Computed values

CaPbH4 (P-6m2)
functional: PBE+D3(BJ)
D(E) averaged from about 0.2 eV below to about 0.2 eV above EF: 0.054 states/eV per atom

Hg5STe4 (Cm), on the lattice of Cd5STe4
functional: LDA
remark: doubtful
D(E) averaged from about 0.2 eV below to about 0.2 eV above EF: 0.043 states/eV per atom